First-principles data

Compound, Case, Theory, Remark, Result
uncovered (110) face of molybdenum, "Cl atom (in C10H9ClHf; bonded to Hf, and to 3 Mo of the surface) of reacted HfCp2Cl2 (split into C10H9ClHf (on Mo), H (on Mo) and Cl (on Mo)), surface coverage 0.89 nm⁻²", r2SCAN ΔSCF on r2SCAN+rVV10 geometries, "its lab check passed, but had no case like this; other products may be lower", "core-level Cl 2p3/2 binding energy (from the Fermi level, calibrated to one measured line) 199.76 eV"
clean β-Si3N4(0001) surface, "Cl atom (bonded to Si of the surface) of reacted SiCl4 (split into Cl3Si (on N and Si) and Cl (on Si)), surface coverage 0.67 nm⁻²", HSE06 ΔSCF on r2SCAN+rVV10 geometries, "its lab check passed, but had no case like this; the surface is metastable, as it has a lower form; other products may be lower", "core-level Cl 2p3/2 binding energy (from the vacuum level of the adsorbate-free surface, calibrated to one measured line) 204.94 eV"
bare NiAl(110) surface, "Cl atom (bonded to Al and 2 Ni of the surface) of reacted GaCl3 (split into Cl2Ga (on Al and Ni) and Cl (on Al and Ni)), surface coverage 1.08 nm⁻²", PBEsol ΔSCF on r2SCAN+rVV10 geometries, "its lab check passed, but had no case like this; other products may be lower", "core-level Cl 2p3/2 binding energy (from the Fermi level, calibrated to one measured line) 198.98 eV"
clean m-HfO2(-111), "Cl atom (bonded to 2 Hf of the surface) of reacted SiCl4 (split into Cl3Si (on Hf and O) and Cl (on Hf)), surface coverage 0.76 nm⁻²", PBEsol ΔSCF on r2SCAN+rVV10 geometries, "its lab check passed, but had no case like this; other products may be lower", "core-level Cl 2p3/2 binding energy (from the vacuum level of the adsorbate-free surface, calibrated to one measured line) 203.54 eV"
α-cristobalite SiO2(101) with 4.9 single silanols per nm², "Cl atom (in Cl5Si2; bonded to Si; one of 5 alike) of the adsorbed product of the step O-H* + Si2Cl6 → O-Si(SiCl3)Cl2* + HCl (SiCl3 = trichlorosilyl), coverage 0.61 per nm²", PBEsol ΔSCF on r2SCAN+rVV10 geometries, "its lab check passed, but had no case like this; the product may have lower forms", "core-level Cl 2p3/2 binding energy (from the vacuum level of the adsorbate-free surface, calibrated to one measured line) 205.97 eV"
uncovered (111) face of copper, "Cl atom (bonded to Ga) of intact adsorbed GaCl, surface coverage 1.14 nm⁻²", RPBE ΔSCF on r2SCAN+rVV10 geometries, "its lab check passed, but had no case like this", "core-level Cl 2p3/2 binding energy (from the Fermi level, calibrated to one measured line) 198.61 eV"
"OH/H-terminated Si(100)-(2×1) (one of each per dimer, all OH on the same side of the dimer row)", "Cl atom (bonded to Si of the surface; one of 2 alike) of reacted Cl2 (split into 2 × Cl (on Si)), surface coverage 0.85 nm⁻²", HSE06 ΔSCF on r2SCAN+rVV10 geometries, other products may be lower, "core-level Cl 2p3/2 binding energy (from the vacuum level of the adsorbate-free surface, calibrated to one measured line) 203.79 eV"
clean NiSi(010) slab (Miller indices referred to the Pnma cell with b shortest), "Cl atom (bonded to Ti, and to Ni of the surface) of intact adsorbed TiCl4, surface coverage 0.89 nm⁻²", RPBE ΔSCF on r2SCAN+rVV10 geometries, "its lab check passed, but had no case like this; the thin slab distorts; the surface is metastable, as it has a lower form; may be in another magnetic state; at best metastable, as a reacted form is lower", "core-level Cl 2p3/2 binding energy (from the Fermi level, calibrated to one measured line) 198.53 eV"
uncovered (0001) face of ruthenium, "Cl atom (bonded to Nb, and to Ru of the surface; one of 2 alike) of intact adsorbed NbCl5, surface coverage 0.99 nm⁻²", r2SCAN ΔSCF on r2SCAN+rVV10 geometries, "its lab check passed, but had no case like this", "core-level Cl 2p3/2 binding energy (from the Fermi level, calibrated to one measured line) 198.79 eV"
amorphous Al2O3 with 7.2 F per nm², "Cl atom (bonded to Al, and to Al of the surface) of intact adsorbed AlMe2Cl, coverage 0.90 per nm²", HSE06 ΔSCF on r2SCAN+rVV10 geometries, "its lab check passed, but had no case like this; one small patch, and a learned potential made the glass; the surface is metastable, as it has a lower form; a bond of the surface opens", "core-level Cl 2p3/2 binding energy (from the vacuum level of the adsorbate-free surface, calibrated to one measured line) 205.85 eV"
clean CoSi2(111) surface with Si–Co–Si trilayer termination, "Cl atom (bonded to Si and Co of the surface) of reacted SiHCl3 (split into Cl2Si (on Co and Si), H (on Si) and Cl (on Co and Si)), surface coverage 0.91 nm⁻²", PBEsol ΔSCF on r2SCAN+rVV10 geometries, "its lab check passed, but had no case like this; other products may be lower", "core-level Cl 2p3/2 binding energy (from the Fermi level, calibrated to one measured line) 198.88 eV"
uncovered (111) face of iridium, "Cl atom (bonded to Ga, and to Ir of the surface; one of 2 alike) of intact adsorbed GaCl3, surface coverage 0.98 nm⁻²", RPBE ΔSCF on r2SCAN+rVV10 geometries, "its lab check passed, but had no case like this; at best metastable, as a reacted form is lower", "core-level Cl 2p3/2 binding energy (from the Fermi level, calibrated to one measured line) 198.12 eV"
gaseous chlorodiethylaluminium (AlEt2Cl), "Cl atom (bonded to Al), isolated molecule", RPBE ΔSCF on r2SCAN+rVV10 geometries, "its lab check passed, but lacked some of these elements", "core-level Cl 2p3/2 binding energy (from the vacuum level, calibrated to one measured line) 205.17 eV; core-level Cl 2p3/2 binding-energy shift (relative to Cl bonded to H in gaseous HCl) -2.22 eV"
bare RuAl(110), "Cl atom (bonded to Al and 2 Ru of the surface) of reacted TaCl5 (split into Cl4Ta (on Al and Ru) and Cl (on Al and Ru)), coverage 1.00 per nm²", r2SCAN ΔSCF on r2SCAN+rVV10 geometries, "its lab check passed, but had no case like this; other products may be lower", "core-level Cl 2p3/2 binding energy (from the Fermi level, calibrated to one measured line) 198.89 eV"
amorphous InGaZnO4 surface at a coverage of 6.9 OH per nm², "Cl atom (bonded to Zr; accepting an H bond from O; Cl-Zr 2.44 Å) of intact adsorbed ZrCl4, surface coverage 0.86 nm⁻²", HSE06 ΔSCF on r2SCAN+rVV10 geometries, "its lab check passed, but had no case like this; one small patch, and a learned potential made the glass; the surface is metastable, as it has a lower form; a bond of the surface opens", "core-level Cl 2p3/2 binding energy (from the vacuum level of the adsorbate-free surface, calibrated to one measured line) 202.44 eV"